HSE06-D3(BJ)//r2SCAN+rVV10 run on amorphous Al2O3 surface with an OH density of 7.2 nm⁻², reaction [C5HF6O2]* + Mo(CO)6 → [C5HF6O2]Mo(CO)5* + CO at a full inhibitor layer of hexafluoroacetylacetone (enol) (bound by Hhfac + OH* → C5HO2F6* + H2O; 2.7 per nm²), less one molecule per cell,, in-plane cell area 1.11 nm² (remark: not checked against measurements; one patch of a glass that a learned potential made; the slab has a lower form) finished: energy of the transition state with respect to the separated reactants = 1.42 eV, activation barrier from the adsorbed state = 1.81 eV, energy of the adsorbed products relative to the separated reactants = 1.31 eV, energy of the separated products relative to the separated reactants = 1.32 eV
optB88-vdW//r2SCAN+rVV10 run on amorphous SiO2 surface with an OH density of 4.1 nm⁻², reaction O-H* + Ru(C6H6)(chd) → O-Ru(C6H6)(chd·H)* (Ru(C6H6)(chd) = (benzene)(1,3-cyclohexadiene)ruthenium) at a full inhibitor layer of bis(dimethylamino)dimethylsilane (bound by SiMe2(NMe2)2 + H* → SiC4H12N* + C2H7N; 2.1 per nm²), in-plane cell area 1.45 nm² (remark: not checked against measurements; one patch of a glass that a learned potential made; the slab has a lower form) finished: energy of the transition state with respect to the separated reactants = 1.14 eV, activation barrier from the adsorbed state = 2.17 eV, inhibitor-induced shift in transition-state energy (inhibited minus uninhibited surface, each at its best site) = 1.66 eV, energy of the adsorbed products relative to the separated reactants = 0.30 eV
rev-vdW-DF2//r2SCAN+rVV10 run on hydroxylated monoclinic ZrO2(-111), with 4.5 bridging OH per nm², reaction O-H* + MoO2Cl2 → O-MoO2Cl* + HCl at a full inhibitor layer of acetylacetone (enol) (bound by Hacac + OH* → C5H7O2* + H2O; 3.0 per nm²), 1.33 nm² cell (remark: not checked against measurements) finished: energy of the transition state with respect to the separated reactants = 0.62 eV, activation barrier from the adsorbed state = 1.08 eV, inhibitor-induced shift in transition-state energy (inhibited minus uninhibited surface, each at its best site) = 2.33 eV, energy of the adsorbed products relative to the separated reactants = -0.28 eV, energy of the separated products relative to the separated reactants = 0.18 eV
HSE06-D3(BJ)//r2SCAN+rVV10 run on amorphous Si3N4 with 4.3 NH2 and 4.3 NH per nm², reaction N-H* + MoCl5 → N-MoCl4* + HCl at a full inhibitor layer of benzotriazole (bound by benzotriazole + NH2* → C6H4N3* + NH3; 3.4 per nm²), 1.16 nm² cell (remark: not checked against measurements; a higher saddle may lie on the way; an unconfirmed saddle; its edge-sharing tetrahedra may be unusually reactive; one patch of a glass that a learned potential made; the slab has a lower form) finished: energy of the transition state with respect to the separated reactants = 1.82 eV, activation barrier from the adsorbed state = 2.65 eV, inhibitor-induced shift in transition-state energy (inhibited minus uninhibited surface, each at its best site) = 3.09 eV
r2SCAN+rVV10 run on clean (100)-oriented TiN surface, reaction [C6H5N]H* + WF6 → [C6H5N]WF5* + HF at a full inhibitor layer of aniline (bound by aniline → C6H6N* + ½ H2; 4.5 per nm²), less one molecule per cell,, in-plane cell area 1.78 nm² (remark: not checked against measurements; the top may be a constrained point on the way into the layer) finished: energy of the transition state with respect to the separated reactants = -0.26 eV
rev-vdW-DF2//r2SCAN+rVV10 run on bare Cu(111) surface, reaction Ru(dmbd)(CO)3 → Ru(dmbd)(CO)2* + CO* (Ru(dmbd)(CO)3 = tricarbonyl(2,3-dimethylbutadiene)ruthenium) at a full inhibitor layer of butanethiol (bound by BuSH → C4H9S* + ½ H2; 6.1 per nm²), less one molecule per cell,, in-plane cell area 1.48 nm² (remark: not checked against measurements; a higher saddle may lie on the way; the inhibitors move aside, over an unknown barrier; the top may be a constrained point on the way into the layer) finished: energy of the transition state with respect to the separated reactants = 2.40 eV
r2SCAN+rVV10 run on bare W(110), reaction Mo(PhEt)2 → C16H19Mo* + H* (by C-H scission; Mo(PhEt)2 = bis(ethylbenzene)molybdenum) at a full inhibitor layer of butylphosphonic acid (bound by BuPO3H2 → PC4H10O3* + ½ H2; 5.4 per nm²), 1.48 nm² cell (remark: not checked against measurements; from a constrained structure, not a true saddle) finished: energy of the transition state with respect to the separated reactants = 6.55 eV, activation barrier from the adsorbed state = 7.20 eV, inhibitor-induced shift in transition-state energy (inhibited minus uninhibited surface, each at its best site) = 10.46 eV
r2SCAN+rVV10 run on bare Ru(0001) surface, reaction Ru(tmm)(CO)3 → C7H5O3Ru* + H* (by C-H scission; Ru(tmm)(CO)3 = tricarbonyl(trimethylenemethane)ruthenium) at a full inhibitor layer of ethanethiol (bound by EtSH → C2H5S* + ½ H2; 6.3 per nm²), less one molecule per cell,, in-plane cell area 1.57 nm² (remark: not checked against measurements; an unconfirmed saddle; the inhibitors move aside, over an unknown barrier) finished: energy of the transition state with respect to the separated reactants = 1.72 eV, activation barrier from the adsorbed state = 2.23 eV, inhibitor-induced shift in transition-state energy (inhibited minus uninhibited surface, each at its best site) = 5.35 eV